{"formula": "third transition state in the aqueous cleavage of the Sn-O bond of Sn(OH)3-OSi(OH)3 (a cluster model of a silicate of Sn) by HF with H3O⁺", "case": "3 further explicit waters, etchant at 1 mol/L, its parts already together, a path on which the metal first binds the new group; at this point: Sn-O breaks", "xc": "B3LYP-D4/C-PCM", "r(Sn–O_leaving) [Å]": 2.565}